crystal; space group; theory; mean bond length between the Tl site and its 10 nearest neighbours [angstrom]
Tl-Al compound Tl2Al5; C2/m, No. 12; DFT (LDA); 3.192